According to r2SCAN, Zn₂MnS₃ in I4̄m2 has a formation energy of -1.02 eV/atom.

At the r2SCAN level, Gd₂ScH₃S₃ in P6̄2m shows a formation energy of -1.66 eV/atom.

At the r2SCAN level, ScHfCu₂ in Fm3̄m shows a formation energy of -0.16 eV/atom.

According to PBE, K₂SrSn₄ in Cmcm has a formation energy of -0.28 eV/atom.

According to r2SCAN+rVV10, TiFeAs in P6̄2m has a formation energy of -0.70 eV/atom.

At the r2SCAN level, GdYPb in P63/mmc shows a formation energy of -0.62 eV/atom.

At the r2SCAN level, BaSrZrO₄ in Aem2 shows a formation energy of -3.38 eV/atom.

At the r2SCAN+D4 level, P₄TeS₄ in P2₁ shows a formation energy of -0.09 eV/atom.

According to r2SCAN, Fe₂Ni₂PdPt₃ in Pmmm has a formation energy of -0.26 eV/atom.

At the r2SCAN level, LaRhAs in I4₁md shows a formation energy of -1.28 eV/atom.

At the r2SCAN+rVV10 level, BaNi2Ge2 in Pnma shows a formation energy of -0.53 eV/atom.

At the PBE level, K₂SO₄ in C2/m (treated as non-magnetic) shows a formation energy of -1.84 eV/atom. As measured, K2SO4 (arcanite, Pnma) has a formation enthalpy of -1437.8 kJ/mol (298 K).